First-principles data

formula & symmetry & case & measured & method & remark & result \\
\hline
RbZn4P2Bi & R-3m & - & - & PET-MAD-S 1.6 (machine-learned potential) & - & lowest optical phonon frequency at Γ (imaginary shown as negative) 40.02 cm-1 \\
NaAgH3 & I4/mmm & - & - & DFT (PBEsol) & - & C$_{33}$ 109.1 GPa; C$_{44}$ 26.92 GPa; ν$_H$ 0.300; aggregate compressional wave velocity V$_P$ 4.888 km s⁻¹; transverse elastic wave velocity in the polycrystal 2.610 km s⁻¹; Debye temperature derived from elastic moduli 399.0 K \\
Cd3HgS2Se2 & R3m & +3% biaxial strain in the (10-10) plane & - & PET-MAD-S 1.6 (machine-learned potential) & - & E$_{strain}$ 10.72 meV atom⁻¹; average in-plane normal stress (+ tensile, − compressive) 2.063 GPa \\
V$_2$S$_3$ & R$\bar{3}$c, rhombohedral & at 2 GPa & - & HISS & - & V/N 14.7 Å³ per atom \\
MgCN$_2$ & R$\bar{3}$m, rhombohedral & - & formation enthalpy -61 kcal/mol (298 K) & PET-OMAD-S (machine-learned potential) & - & E$_{form}$ -0.69 eV atom⁻¹ \\
Mg$_3$Zn$_2$SeTe$_4$ & R3m, rhombohedral & - & - & r2SCAN meta-GGA & without LO-TO splitting & highest phonon wavenumber at q = 0 (without LO–TO splitting) 317 cm-1 \\
In$_4$Al$_3$P$_6$Sb & Cm, monoclinic & +1.5% shear strain between [001] and [010] & - & DD-RSH-CAM & - & calculated min. direct gap 1.785 eV \\
MgCuP & P4/nmm, tetragonal & - & - & r2SCAN meta-GGA & - & lowest optical phonon frequency at Γ (imaginary shown as negative) 100.2 cm-1 \\
Pt$_2$CuAl & I4/mmm, tetragonal & - & - & HISS & - & calculated band gap E$_g$ 0.00 eV \\
Ti$_2$HfNi & P4/mmm, tetragonal & - & - & HSE06 hybrid DFT & - & E$_{form}$ -0.10 eV atom⁻¹ \\
BaMgCuAs$_2$ & I$\bar{4}$m2, tetragonal & - & - & HSE06 hybrid DFT & doubtful: it relaxed to a cell whose proportions differ from the given one's by over 8% & C$_{33}$ 63.80 GPa; C$_{44}$ 28.49 GPa; ν$_H$ 0.270; aggregate compressional wave velocity V$_P$ 4.057 km s⁻¹; transverse elastic wave velocity in the polycrystal 2.276 km s⁻¹; Debye temperature derived from elastic moduli 265.9 K \\
TiCu$_7$ & Fm$\bar{3}$m, cubic & on the lattice of TiIr7 & - & MS-B86bl & doubtful & total magnetic moment per atom 0.20 μ_B/atom \\